* MgNbCu$_{4}$ (space group F-43m): r2SCAN meta-GGA lowest optical phonon at the zone centre (negative if imaginary) 98.43 cm⁻¹